Computed values

ordered Hf0.75Ti0.25Se2 in No. 166, two-dimensional structure, 1-layer by MACE-MPA-0 (machine-learned potential) (remark: doubtful: it includes the strain energy of another functional's geometry) → energy of formation -1.28 eV/atom
FeLaSi2 in No. 63 by r²SCAN (remark: doubtful: it includes the strain energy of another functional's geometry) → energy of formation -0.55 eV/atom
ordered Ta0.8Nb0.2W in No. 123 by PET-MAD-S 1.6 (machine-learned potential) → energy of formation -0.07 eV/atom
Cu2YGd3O8 in No. 38 by GGA-PBEsol → energy of formation -2.73 eV/atom